Calculated properties

r2SCAN+rVV10 run on H-Si(110) surface with each top Si atom singly terminated, etch step (*Si)(*SiH)SiCl2 + HCl(g) → (*Si)SiCl3 + *SiH2 (HCl breaking the Si-Si chain bond; once the site has reacted with 1 HCl), 1.25 nm² cell finished: length of the new silicon–chlorine bond in the reaction product = 2.14 Å, length of the new silicon–hydrogen bond in the reaction product = 1.51 Å